First-principles data

| crystal | symmetry | method | remark | formation energy [eV per atom] |
|---|---|---|---|---|
| Bi2TeO6 | Ccce | DFT-LDA | doubtful: it includes the strain energy of another functional's geometry | -1.4 |
| VIr5 | Cmmm | r2SCAN meta-GGA | - | -0.3 |